Calculated properties

## amorphous InGaZnO4, Ga atom (bonded to 5 O; 3.99 Å from the defect) at an O vacancy holding one H (charge -1; as H on metal; the missing O was bonded to 1 In, 1 Ga and 1 Zn; nearest metals In at 1.8 Å, Zn at 1.9 Å, Ga at 2.1 Å, In at 2.7 Å and In at 3.5 Å)
r2SCAN results
remark: such values missed their lab check; a learned potential made the glass; it may ionize in a larger cell; metals trap two of the electrons, and in HSE06 such forms are almost never as stable as charge +1
gallium-71 quadrupolar coupling C_Q: -25.7 MHz
EFG asymmetry parameter η: 0.63